When BeGaAlSe4 (space group I-4) is calculated with r2SCAN, the ⟨V_Bader⟩(Be) is 2.4 Å3, the ⟨V_Bader⟩(Ga) is 14.4 Å3, the ⟨V_Bader⟩(Al) is 6.3 Å3 and the ⟨V_Bader⟩(Se) is 33.6 Å3. When 6H-A phase of Ba3NiSb2O9 is calculated with r²SCAN+U, the B0 is 116 GPa. When AcAgOS (space group P4/nmm) is calculated with r2SCAN, the bulk/shear modulus ratio is 2.05, the vl is 3.94 km s⁻¹, the transverse sound velocity is 2.14 km s⁻¹, the mean acoustic wave velocity is 2.39 km s⁻¹, the θD is 262 K and the glass limit of κ_lat is 0.62 W m-1 K-1. We ran r²SCAN+U on Fe1 O8 P2 Sr1 (space group P-1) and found that its elastic stiffness C45 is 1.6 GPa, its elastic stiffness C46 is 3.9 GPa and its elastic stiffness C56 is 1.2 GPa. When Al15 Rh7 Ti8 (space group Imm2) is calculated with r2SCAN, the ⟨V_Bader⟩(Ti) is 11.2 Å3, the ⟨V_Bader⟩(Rh) is 31.0 Å3 and the ⟨V_Bader⟩(Al) is 9.5 Å3. We ran r2SCAN on Au4 Ca1 Ga3 Sr2 (space group P-4m2) and found that its average QTAIM charge of Sr is 1.43 e, its average QTAIM charge of Ca is 1.34 e, its average QTAIM charge of Au is -1.16 e and its average QTAIM charge of Ga is 0.14 e. When I1 La1 N2 Th1 (space group P2_1/m) is calculated with r²SCAN+rVV10 shifted to the HSE06 gap, the energy at which direct absorption first reaches 1 per micrometre is 3.30 eV, the theoretical E_onset − Eg is 0.41 eV, the energy at which direct absorption first reaches 10 per micrometre is 3.98 eV, the direct-transition absorption coefficient α(589 nm) is 0.00 per μm and the ideal solar cell efficiency for a 0.5 μm thick absorber with direct absorption only is 1.9 %. When Al8 Rh2 Si1 (space group C2/m) is calculated with r2SCAN, the mean atomic volume is 15.2 Å³ per atom. We ran r2SCAN on Cs1 O8 Pm1 S2 (space group P-3) and found that its basal-plane hole effective mass is 7.2 m_0 and its mh* along c is 13 m_0. When Te9 V2 (space group C2/c) is calculated with r²SCAN+rVV10, the elastic stiffness C44 is 3.9 GPa, the elastic stiffness C55 is 14.2 GPa, the elastic stiffness C66 is 7.8 GPa, the elastic stiffness C15 is 4.2 GPa, the elastic stiffness C25 is 3.1 GPa and the elastic stiffness C35 is 7.5 GPa. We ran r2SCAN on Ga2 Pt2 Sr1 Zr1 (space group P-3m1) and found that its imaginary part of the dielectric constant due to interband transitions at 0.5 eV is 58, its imaginary part of the dielectric constant due to interband transitions at 0.75 eV is 27, its imaginary part of the dielectric constant due to interband transitions at 1 eV is 12, its imaginary part of the dielectric constant due to interband transitions at 1.25 eV is 10, its imaginary part of the dielectric constant due to interband transitions at 1.5 eV is 11 and its imaginary part of the dielectric constant due to interband transitions at 2 eV is 8.8. We ran r²SCAN+rVV10 on C20H22Br2N2O2 (space group P-1) and found that its density of states effective mass for electrons is 4.0 m_0, its conduction band effective density of states Nc at 300 K is 2e+20 cm^-3, its energy separation between the two lowest conduction bands is 0.45 eV, its hole effective mass mh* is 10 m_0, its effective hole mass for density of states calculations is 10 m_0 and its effective DOS Nv (T = 300 K) is 8.3e+20 cm^-3. When Cu2 Fe1 Pd2 (space group C2/m) is calculated with r2SCAN, the B0 is 173 GPa. When Cr1 Rb1 S2 (space group R-3m) is calculated with r2SCAN, the hull distance is 0.0 meV per atom, the atomization energy per atom is 3.75 eV atom⁻¹ and the volumetric mass density is 3.87 g/cc. When Au1 Ga1 In2 (space group R3m) is calculated with r2SCAN, the minimum gold–gallium bond distance d_min is 2.71 angstrom and the minimum gold–indium bond distance d_min is 2.79 angstrom. When Nb3 Si2 (space group P4/mbm) is calculated with r2SCAN, the ⟨V_Bader⟩(Nb) is 15.3 Å3 and the ⟨V_Bader⟩(Si) is 16.7 Å3. We ran r2SCAN on Al1 Pt1 Zr1 (space group Pnma) and found that its resistivity–mean free path product along the worst axis is 27.9 ×10⁻¹⁶ Ω m². We ran r²SCAN+rVV10 on Ba1 Bi2 Zn1 (space group P4/nmm) and found that its imaginary part of the dielectric constant due to interband transitions at 0.5 eV is 15, its imaginary part of the dielectric constant due to interband transitions at 0.75 eV is 5.6, its imaginary part of the dielectric constant due to interband transitions at 1 eV is 2.1, its imaginary part of the dielectric constant due to interband transitions at 1.25 eV is 2.4, its imaginary part of the dielectric constant due to interband transitions at 1.5 eV is 3.4 and its imaginary part of the dielectric constant due to interband transitions at 2 eV is 8.6. We ran r²SCAN+rVV10 shifted to the HSE06 gap on Br4 Eu1 Sr1 (space group P2/m) and found that its energy at which direct absorption first reaches 1 per micrometre is 3.58 eV, its theoretical E_onset − Eg is 0.13 eV, its energy at which direct absorption first reaches 10 per micrometre is 7.55 eV, its direct-transition absorption coefficient α(589 nm) is 0.00 per μm and its ideal solar cell efficiency for a 0.5 μm thick absorber with direct absorption only is 1.0 %. When As2 O1 Se1 Sr5 (space group Cmc2_1) is calculated with r²SCAN+rVV10, the EFG Vzz (O) is 2.30 ×10²¹ V/m², the electric field gradient asymmetry η at the oxygen nucleus is 0.61, the absolute value of the nuclear quadrupole coupling constant of oxygen is 1.43 MHz, the highest pure quadrupole resonance frequency of oxygen is 0.403 MHz, the EFG Vzz (Se) is -1.45 ×10²¹ V/m² and the electric field gradient asymmetry η at the selenium nucleus is 0.83. We ran r²SCAN+rVV10 on Ba1 Te5 (space group Cmmm) and found that its N(EF) with SOC is 0.51 per eV per atom. We ran HSE06 on Li4P2O8·4H2O (space group P2_1/c) and found that its theoretical energy gap is 6.33 eV. When Cu2 Hf4 Zn5 (space group P2/m) is calculated with r2SCAN, the ωp is 3.25 eV, the root mean square (RMS) electron velocity on the Fermi surface is 3.26 ×10⁵ m/s, the ρ0λ product is 16.6 ×10⁻¹⁶ Ω m², the minimum plasma frequency is 2.37 eV, the largest intraband plasma frequency is 4.21 eV and the best-axis ρλ is 10.7 ×10⁻¹⁶ Ω m². When Au4 Ba3 Mg2 (space group C2/m) is calculated with r2SCAN, the reflectance (λ = 450 nm) is 47 %, the reflectance (λ = 550 nm) is 67 %, the reflectance (λ = 633 nm) is 64 % and the reflectance (λ = 650 nm) is 64 %. We ran r2SCAN on Ga2 Th1 (space group P6/mmm) and found that its L* (CIELAB colour) is 78, its a* (CIELAB colour) is 3, its yellowness (b*) is 3 and its chroma (C*ab) is 4. We ran r2SCAN on Ce2 P6 Pu1 Th3 (space group C2/m) and found that its net magnetization is 0.13 T and its spin polarization of the density of states at the Fermi level is 10 %. We ran r2SCAN on B12 Br1 H12 Rb3 (space group R-3m) and found that its conduction-band effective mass parallel to the ab plane is 0.42 m_0 and its me* along c is 0.49 m_0. We ran r2SCAN on Ba2MgAg7 (space group P-4m2) and found that its ⟨V_Bader⟩(Ba) is 28.3 Å3, its ⟨V_Bader⟩(Mg) is 10.1 Å3 and its ⟨V_Bader⟩(Ag) is 26.5 Å3. When ordered ScPt2In0.5Al0.5 (space group P-3m1) is calculated with r2SCAN, the σ_abs/V for a small spherical nanoparticle in water at λ = 400–700 nm is 16 μm²/μm³ and the σ_abs/V for a small spherical nanoparticle in water at λ = 700–1350 nm is 6.9 μm²/μm³. When Cl3 Cs1 Cu1 (space group C2/c) is calculated with r²SCAN+U+rVV10, the average QTAIM charge of Cs is 0.88 e, the average QTAIM charge of Cu is 1.02 e and the average QTAIM charge of Cl is -0.63 e. We ran r2SCAN on Ge1 N3 P1 (space group P2_1) and found that its average QTAIM charge of Ge is 2.23 e, its average QTAIM charge of P is 3.62 e and its average QTAIM charge of N is -1.95 e. We ran r2SCAN on Ag2 In1 Mg2 Sr1 (space group P-3m1) and found that its ΔHf is -0.21 eV atom⁻¹.